In at the Σ9 (221)[1-10] symmetric tilt grain boundary in bcc Mo, substituting for Mo 2.7 Å from the boundary plane, one solute atom per 0.89 nm²; r2SCAN meta-GGA (remark: this method missed its lab check); segregation energy relative to a substitutional site in bulk Mo (negative = favorable segregation): -0.18 eV